W at the Σ7 (321)[-111] symmetric tilt grain boundary in fcc Ir, most stable site, one solute atom per 0.83 nm²; r²SCAN; shortest W-Ir distance from the solute: 2.60 Å; Bader charge of the W solute: 1.36 e; Voronoi volume of the W solute: 13.9 Å³